transition-state theory on r2SCAN+rVV10 predicts that the etch step (*O)2SiF2 + HF(g) → (*O)SiF3 + *OH (HF breaking the Si-O back bond, with a neighbouring group of the surface as the proton's relay) on amorphous SiO2 (4.1 OH/nm²) (bonded neighbors of one Si in the initial state: F (1.58 Å), F (1.58 Å), O (1.59 Å), O (1.61 Å), lateral cell area 1.45 nm²) (remark: this method missed its lab check on barriers; one patch of a glass that a learned potential made; one site of one small amorphous model; the surface is metastable, as it has a lower form) has a log10(rate/s⁻¹) per free site, from the gas at 1 Torr and 25 °C of -27.6, a log10(rate/s⁻¹) per free site, from the gas at 1 Torr and 250 °C of -14.8, a log10(rate/s⁻¹) per free site, from the gas at 1 Torr and 600 °C of -7.9, a log10 k (k in s⁻¹) at 25 °C, starting from the adsorbed state of -27.4, a log10 k (k in s⁻¹) at 250 °C, starting from the adsorbed state of -10.3 and a log10 k (k in s⁻¹) at 600 °C, starting from the adsorbed state of -1.2.
transition-state theory on ωB97M-V//r2SCAN+rVV10 gives the etch step (*Ge)2(*GeH)SiH + HF(g) → (*Ge)2SiHF + *GeH2 (HF breaking the Si-Ge dimer bond) on Si0.5Ge0.5(100)-(2×1), with one H on each dimer atom (at a site where one Si atom starts bonded to H at 1.49, Ge at 2.38, Ge at 2.39, Ge at 2.44 Å, 1.22 nm² cell) (remark: r2SCAN+rVV10 missed its lab check on barriers; one random arrangement of the alloy) a log10(rate/s⁻¹) per free site, from the gas at 1 Torr and 25 °C of -19.8, a log10(rate/s⁻¹) per free site, from the gas at 1 Torr and 250 °C of -9.9, a log10(rate/s⁻¹) per free site, from the gas at 1 Torr and 600 °C of -4.5, a log10 k (k in s⁻¹) at 25 °C, starting from the adsorbed state of -13.9 and a log10 k (k in s⁻¹) at 250 °C, starting from the adsorbed state of -2.8.